cubic diamond (C), Al at a substitutional site, charge +1, spin 1, about C3v symmetry, nucleus: C with 4 C at 1.54 to 1.56 Å, 2.53 Å from the atom with the most spin, mean of 3 alike | hybrid DFT (HSE06) (remark: probably depends on the cell's size) | ¹³C Fermi contact term a 0.89 MHz | dipolar ¹³C hyperfine coupling constant T (A∥ = a_iso + 2T) 0.65 MHz | integrated spin magnetization in the atom's Voronoi volume 0.009 electrons | integrated p spin density inside the atomic PAW sphere 0.007 electrons
4H-SiC, B interstitial defect, 4H polytype, charge 0, spin 1/2, about Cs symmetry, nucleus: C with 4 Si at 1.84 to 1.91 Å, 2.63 Å from the atom with the most spin, mean of 2 alike | r2SCAN on HSE06 geometries (remark: this charge is never the stable one; in a test radical the isotropic part was over 25% off the all-electron value) | ¹³C Fermi contact term a 22.2 MHz | dipolar ¹³C hyperfine coupling constant T (A∥ = a_iso + 2T) 2.99 MHz